Computed values

| Formula | Symmetry | Functional | Result |
|---|---|---|---|
| Cl3In2S | R-3m, no. 166 | r2SCAN+rVV10 | highest hole effective mass in any crystal direction 4.11 m₀; energy separation between the highest and second-highest valence bands at the VBM k-point 2.26 eV; smallest splitting between the lowest and next conduction bands near the conduction band minimum 0.40 eV; minimum VB1–VB2 splitting over states near the VBM 2.08 eV; mean valence-band hole mass parallel to the layers 1.62 m₀ |
| Ag2BaTe2 | P-3m1, no. 164 | r2SCAN+rVV10 | highest hole effective mass in any crystal direction 0.79 m₀; energy separation between the highest and second-highest valence bands at the VBM k-point 0.00 eV; smallest splitting between the lowest and next conduction bands near the conduction band minimum 0.29 eV; minimum VB1–VB2 splitting over states near the VBM 0.00 eV; energy of the lowest opposite-spin conduction state above the conduction band minimum 0.00 eV; splitting between the spin-up and spin-down valence band maxima 0.00 eV |